Calculated properties

According to r²SCAN, SrIr2Ga5 (Immm) has an interband ε2 (3 eV) of 8.6 and an interband ε2 (5 eV) of 7.6.